Calculations on a TaAs(100) slab (I41md, #109) (3.5 Å film) with r2SCAN yield a surface energy of 1.70 J/m2.

With MACE-MPA-0 (machine-learned potential), we obtain for a ZnCu3(11-20) slab (R-3m, #166) (5.1 Å film) a surface energy of 1.27 J/m2.

With PBE, we obtain for a Sc2OSeTe(11-20) slab (R3m, #160) (3.7 Å film) (remark: doubtful: it includes the strain energy of another functional's geometry) a surface energy of 0.33 J/m2.

With rev-vdW-DF2, we obtain for the (001) surface of Hf2TiN3 (Immm) (18.7 Å film) (remark: doubtful: it includes the strain energy of another functional's geometry) a surface energy of 3.24 J/m2.

Calculations on a chalcopyrite AlCuTe2(110) slab (8.5 Å film) with PBEsol yield a surface energy of 0.41 J/m2.

Calculations on a SnGe4STe4(010) slab (Cm, #8) (4.2 Å film) with LDA (remark: doubtful: it includes the strain energy of another functional's geometry) yield a surface energy of 0.35 J/m2.

With rigid-ion Morse (force field), we obtain for the (100) surface of SnGeO4 (Cmmm) (9.7 Å film) a surface energy of 2.15 J/m2.

With LDA, we obtain for a ZrHf3N4(100) slab (Imm2, #44) (6.2 Å film) a surface energy of 3.05 J/m2.